Simulation summary

- zinc-blende SiGe in F-43m, (110) surface, 7.9 Å film, hydrogen-capped: SevenNet-0 (machine-learned potential) surface energy referenced to the bulk and molecular H2 0.138 J m-2
- 2H-silicon carbide(10-10) slab in P63mc, 8.0 Å film, hydrogen-capped: DFT (PBE) surface energy referenced to the bulk and molecular H2 -0.060 J m-2